Relaxed structures from a DFT study of interstitial P in InP (F-43m)

They can include metastable forms, forms that only their symmetry keeps from distorting, and reference structures, such as a clean host or a free molecule. Many lattices were held, and may come from another functional. Learned potentials proposed many of the starting structures, and made any amorphous part.

A supercell with the defect (108 In and 109 P atoms, charge +3), relaxed in r2SCAN:
217
Lattice="0 0 17.7201 0 17.7203 0 -17.7203 0 0" pbc="T T T"
In -17.499 0.001 -0.001
In -11.816 0 0
In -6.118 0 0.001
In -14.723 2.972 -0.001
In -8.903 2.974 0.003
In -2.956 3.169 0.004
In -11.814 5.919 0
In -5.925 5.948 0.001
In -14.754 8.86 0
In -8.869 8.86 0
In -2.956 8.859 0
In -17.7 11.769 0.005
In -11.815 11.802 0
In -5.925 11.772 -0.001
In -14.723 14.751 0
P -2.946 17.717 0.004
P -4.325 1.372 1.378
P -1.586 16.352 1.368
P -16.192 1.517 1.517
P -10.345 1.477 1.477
P -13.278 4.443 1.486
P -7.377 4.424 1.456
P -1.44 4.488 1.513
P -16.229 7.395 1.484
P -10.335 7.383 1.479
P -4.433 7.392 1.479
P -13.292 10.339 1.479
P -7.396 10.327 1.487
P -1.474 10.324 1.479
P -4.466 13.236 1.515
P -16.249 13.298 1.453
P -10.348 13.275 1.485
P -13.278 16.24 1.48
P -7.438 16.207 1.513
In -14.723 -0.001 2.969
In -8.903 0.003 2.974
In -17.711 2.972 2.971
In -11.811 2.958 2.958
In -5.954 2.995 2.997
In -14.762 5.913 2.959
In -8.861 5.909 2.962
In -2.956 5.952 2.975
In -17.713 8.858 2.962
In -11.815 8.862 2.963
In -5.913 8.859 2.962
In -14.766 11.81 2.96
In -8.867 11.809 2.963
In -2.95 11.768 2.971
In -17.671 14.714 3.006
In -11.81 14.759 2.961
In -5.92 14.755 2.965
In -2.956 0.006 3.174
P -13.279 1.486 4.443
P -7.378 1.455 4.425
P -16.237 4.438 4.438
P -10.334 4.43 4.429
P -4.409 4.421 4.421
P -13.289 7.383 4.434
P -7.383 7.38 4.432
P -1.468 7.395 4.446
P -16.243 10.34 4.43
P -10.339 10.336 4.436
P -4.438 10.327 4.444
P -13.295 13.291 4.429
P -7.387 13.285 4.436
P -1.502 13.296 4.425
P -10.348 16.235 4.445
P -16.249 16.267 4.422
P -1.439 1.513 4.489
P -4.465 16.205 4.483
In -11.815 -0.001 5.918
In -5.925 0.001 5.948
In -14.763 2.959 5.913
In -8.861 2.962 5.908
In -17.712 5.915 5.915
In -11.811 5.91 5.91
In -5.912 5.906 5.906
In -14.761 8.863 5.91
In -8.865 8.859 5.91
In -2.954 8.86 5.918
In -17.712 11.812 5.908
In -11.817 11.811 5.909
In -5.914 11.808 5.912
In -14.766 14.76 5.91
In -8.867 14.757 5.911
In -2.956 2.975 5.952
In -2.95 14.749 5.953
In -17.7 17.716 5.952
P -16.23 1.484 7.395
P -10.336 1.48 7.382
P -4.432 1.479 7.393
P -13.289 4.434 7.383
P -7.383 4.432 7.38
P -1.468 4.446 7.395
P -16.238 7.386 7.386
P -10.338 7.384 7.384
P -4.433 7.381 7.381
P -13.289 10.337 7.384
P -7.387 10.335 7.385
P -1.476 10.339 7.381
P -16.243 13.29 7.38
P -10.34 13.285 7.384
P -4.438 13.277 7.393
P -13.292 16.241 7.382
P -7.396 16.233 7.393
P -1.474 16.241 7.396
In -14.754 0 8.86
In -8.869 0 8.86
In -2.956 0 8.862
In -17.713 2.962 8.858
In -11.815 2.963 8.861
In -5.913 2.962 8.859
In -14.761 5.91 8.862
In -8.865 5.91 8.858
In -2.955 5.918 8.86
In -17.716 8.86 8.86
In -11.815 8.86 8.86
In -5.912 8.86 8.86
In -14.761 11.811 8.857
In -8.865 11.81 8.861
In -2.954 11.802 8.861
In -17.713 14.758 8.863
In -11.815 14.757 8.858
In -5.913 14.759 8.861
P -13.292 1.48 10.338
P -7.397 1.487 10.327
P -1.473 1.479 10.326
P -16.243 4.43 10.34
P -10.34 4.436 10.335
P -4.438 4.444 10.327
P -13.289 7.383 10.337
P -7.387 7.385 10.335
P -1.476 7.382 10.339
P -16.238 10.334 10.334
P -10.338 10.336 10.336
P -4.433 10.34 10.339
P -13.289 13.286 10.337
P -7.383 13.289 10.34
P -1.468 13.274 10.325
P -16.229 16.236 10.325
P -10.336 16.241 10.337
P -4.433 16.241 10.328
In -17.699 0.004 11.77
In -11.815 0 11.802
In -5.925 -0.001 11.773
In -14.766 2.96 11.811
In -8.868 2.963 11.809
In -2.949 2.972 11.769
In -17.712 5.909 11.811
In -11.817 5.909 11.811
In -5.914 5.913 11.808
In -14.761 8.858 11.81
In -8.865 8.862 11.81
In -2.955 8.86 11.802
In -17.712 11.805 11.805
In -11.811 11.81 11.811
In -5.912 11.814 11.814
In -2.956 14.745 11.768
In -14.762 14.761 11.808
In -8.861 14.758 11.811
P -4.465 1.515 13.237
P -1.44 16.207 13.233
P -16.249 1.456 13.298
P -10.348 1.485 13.275
P -13.295 4.429 13.291
P -7.388 4.436 13.284
P -1.499 4.424 13.296
P -16.243 7.381 13.29
P -10.34 7.385 13.285
P -4.438 7.393 13.277
P -13.289 10.337 13.286
P -7.383 10.34 13.288
P -1.468 10.325 13.274
P -16.237 13.283 13.283
P -10.334 13.291 13.291
P -4.41 13.299 13.299
P -13.279 16.234 13.277
P -7.377 16.265 13.296
In -2.954 17.718 14.552
In -14.724 0.001 14.748
In -17.677 3 14.721
In -2.949 5.951 14.748
In -2.957 11.768 14.744
In -17.711 14.749 14.748
In -5.954 14.724 14.725
In -8.903 17.718 14.746
In -11.811 2.96 14.76
In -5.92 2.965 14.755
In -14.766 5.91 14.76
In -8.868 5.912 14.757
In -17.713 8.862 14.759
In -11.815 8.859 14.757
In -5.913 8.861 14.758
In -14.763 11.807 14.762
In -8.86 11.812 14.758
In -11.811 14.762 14.762
P -13.28 1.479 16.241
P -7.438 1.513 16.208
P -10.348 4.445 16.235
P -4.465 4.483 16.206
P -13.292 7.382 16.24
P -7.397 7.393 16.233
P -1.473 7.394 16.242
P -16.23 10.325 16.237
P -10.336 10.338 16.24
P -4.432 10.327 16.241
P -1.439 13.231 16.206
P -13.279 13.277 16.235
P -16.192 16.203 16.203
P -10.345 16.243 16.243
P -16.249 4.422 16.264
P -7.377 13.296 16.265
P -4.325 16.343 16.347
P -1.58 1.369 16.352
In -17.699 5.95 17.716
In -2.957 14.546 17.714
In -8.903 14.746 17.717
